Calculated properties

Formula & System & Functional & Voronoi atomic spin population ρ [electrons] \\
\hline
diamond (C) & substitutional Au, charge +1, spin 1, about C3v symmetry, nucleus: C with 4 C at 1.49 to 1.57 Å, 2.6 Å from the atom with the most spin, mean of 6 alike & r2SCAN on HSE06 geometries & 0.008 \\